At the r2SCAN meta-GGA level, HfRhAu2 [Pmmn] shows a colour parameter L* of 74, a redness (a*) of 3, a b* value of -5 and a CIELAB chroma C* of 6. At the r2SCAN meta-GGA level, orthorhombic Er1 Ga1 Ni1 [Pnma, orthorhombic] shows a colour parameter L* of 78, a redness (a*) of 1, a b* value of 7 and a CIELAB chroma C* of 7. At the r2SCAN+rVV10 level, monoclinic La5 P1 Te5 [C2/m, monoclinic] shows a colour parameter L* of 58, a redness (a*) of 0.00, a b* value of -4 and a CIELAB chroma C* of 4. According to r2SCAN meta-GGA, monoclinic Al9 Mg1 Ni3 [C2/m, monoclinic] has a colour parameter L* of 85, a redness (a*) of 0.00, a b* value of 0.00 and a CIELAB chroma C* of 0.00. According to r2SCAN meta-GGA, hexagonal Au1 Ir1 Ni1 Zn3 Zr3 [P$\bar{6}$, hexagonal] has a colour parameter L* of 81, a redness (a*) of -3, a b* value of 2 and a CIELAB chroma C* of 4. According to r2SCAN meta-GGA, Y3CoAl3Si2 [P-62m] has a colour parameter L* of 76, a redness (a*) of 1, a b* value of 0.00 and a CIELAB chroma C* of 1. At the r2SCAN meta-GGA level, CsNa3Hg [P21/m] shows a colour parameter L* of 89, a redness (a*) of -1, a b* value of -1 and a CIELAB chroma C* of 1. According to r2SCAN meta-GGA, FeNi2Ir [Pmmn] has a colour parameter L* of 85, a redness (a*) of -1, a b* value of -1 and a CIELAB chroma C* of 1. At the r2SCAN meta-GGA level, tetragonal Cu3 Ir1 [P4/nmm, tetragonal] shows a colour parameter L* of 86, a redness (a*) of 0.00, a b* value of 2 and a CIELAB chroma C* of 2. According to r2SCAN meta-GGA, hexagonal Al5 Ba4 Ca1 In1 [P$\bar{6}$m2, hexagonal] has a colour parameter L* of 76, a redness (a*) of 1, a b* value of 4 and a CIELAB chroma C* of 4. According to r2SCAN meta-GGA, LaRh6Ga12 [R-3m] has a colour parameter L* of 76, a redness (a*) of 0.00, a b* value of 2 and a CIELAB chroma C* of 2. According to r2SCAN meta-GGA, Ti4Mo2Si3C3 [C2/c] has a colour parameter L* of 74, a redness (a*) of 3, a b* value of 1 and a CIELAB chroma C* of 3. According to r2SCAN meta-GGA, cubic Fe1 Ga1 V2 [F$\bar{4}$3m, cubic] has a colour parameter L* of 78, a redness (a*) of 1, a b* value of 2 and a CIELAB chroma C* of 2. According to r2SCAN+rVV10, monoclinic Sc1 Te2 [C2/m, monoclinic] has a colour parameter L* of 73, a redness (a*) of 0.00, a b* value of -2 and a CIELAB chroma C* of 2. At the r2SCAN meta-GGA level, monoclinic B4 Nb3 W1 [Pm, monoclinic] shows a colour parameter L* of 77, a redness (a*) of 0.00, a b* value of 2 and a CIELAB chroma C* of 2. At the r2SCAN meta-GGA level, tetragonal Hf4 Ni15 Sn1 [P4/mmm, tetragonal] shows a colour parameter L* of 83, a redness (a*) of -3, a b* value of 6 and a CIELAB chroma C* of 7. According to r2SCAN meta-GGA, tetragonal Cu1 Sr2 Zn7 [P$\bar{4}$m2, tetragonal] has a colour parameter L* of 88, a redness (a*) of 0.00, a b* value of 3 and a CIELAB chroma C* of 3. According to r2SCAN meta-GGA, L21 Cu$_{2}$HfAl has a colour parameter L* of 75, a redness (a*) of 2, a b* value of 15 and a CIELAB chroma C* of 15. At the r2SCAN meta-GGA level, tetragonal Ge2 Rh1 Si1 Sr1 [I4mm, tetragonal] shows a colour parameter L* of 77, a redness (a*) of 9, a b* value of 11 and a CIELAB chroma C* of 15. At the r2SCAN meta-GGA level, rhombohedral Cu8 Rh1 Zn6 [R$\bar{3}$, rhombohedral] shows a colour parameter L* of 85, a redness (a*) of -1, a b* value of 10 and a CIELAB chroma C* of 10. At the r2SCAN meta-GGA level, Zr2Cu2Sn [P4/mbm] shows a colour parameter L* of 76, a redness (a*) of 0.00, a b* value of 0.00 and a CIELAB chroma C* of 0.00. At the r2SCAN meta-GGA level, tetragonal In2 La1 Mg4 [P4$_{2}$/mnm, tetragonal] shows a colour parameter L* of 83, a redness (a*) of 2, a b* value of 2 and a CIELAB chroma C* of 3. At the r2SCAN meta-GGA level, orthorhombic Ga1 Pd1 Pt1 [Pnma, orthorhombic] shows a colour parameter L* of 81, a redness (a*) of 0.00, a b* value of 7 and a CIELAB chroma C* of 7. At the r2SCAN meta-GGA level, SrZn2Al6 [P4/mmm] shows a colour parameter L* of 91, a redness (a*) of -1, a b* value of 0.00 and a CIELAB chroma C* of 1.